crystal & space group & theory & volume [Å³/atom] \\
\hline
FeAlTeO6 & #113 & DFT (r2SCAN) & 10 \\
Ge2WO7 & #14 & r²SCAN+rVV10 & 10 \\
Ti5Sn & #164 & DFT (LDA) & 17 \\
MgTiNb2 & Pm & DFT (r2SCAN) & 19 \\
Ti2O3(NO3)2 & P-1 & r²SCAN+U+rVV10 & 13 \\
Y3AlSb4 & #38 & r²SCAN+rVV10 & 30 \\
V3O4 & #2 & r²SCAN+U & 10 \\
MgBe3O4 & #29 & hybrid DFT (HSE06) & 8 \\